{"compound": "a free-standing (011) film of 8 cation layers cut from polar orthorhombic (Pca21) HfO2", "system": "polar axis c, 1×2 cell, with 1 × (F⁻ added on the positive face and O replaced by F on the negative face) per 74 Å² cell", "method": "one-shot HSE06 on r2SCAN+rVV10 orbitals and geometries", "remark": "this method missed its lab check; the k-mesh can miss a band edge", "bulk-based ionization potential (IP) of the positive polar face [eV]": 8.04, "ionization energy (IE) from the bulk VBM at the face with negative polarization charge [eV]": 8.43}
{"compound": "a free-standing (100) film of 6 cation layers cut from antipolar orthorhombic (Pbca) ZrO2", "system": "indexed on a 10.1 × 5.3 × 5.1 Å cell, 1×2 cell, bare", "method": "r2SCAN+rVV10", "remark": "not checked against measurements; the k-mesh can miss a band edge", "mean IE of the two faces [eV]": 7.39, "mean electron affinity of the two faces [eV]": 3.31, "calculated E_gap (counting any surface states) [eV]": 4.08}
{"compound": "free-standing (100) slab of monoclinic (P21/c) Hf0.5Zr0.5O2 with 6 cation layers", "system": "layered Hf/Zr ordering, 1 adsorbed NH3 per face, 27 Å² surface cell", "method": "one-shot HSE06 on r2SCAN+rVV10 orbitals and geometries", "remark": "this method missed its lab check; sensitive to the arrangement of H; the k-mesh can miss a band edge", "bulk-referenced ionization potential (average of the two surfaces) [eV]": 6.56}